PBE0 run on Ba2SrSn3O9 [Cmmm, orthorhombic] finished: calculated Eg (direct) = 3.607 eV
PET-OMat-S (machine-learned potential) run on TiPd6Ge6 [P6/mmm, hexagonal] finished: heat of formation = -0.3 eV per atom
r²SCAN+D3(BJ) run on Cd3Hg5O8 [P1, triclinic] finished: conduction-band effective mass = 1.07 m₀
mBJ run on epsilon-FeSi [P213] finished: median optical transition energy E_med = 2.120 eV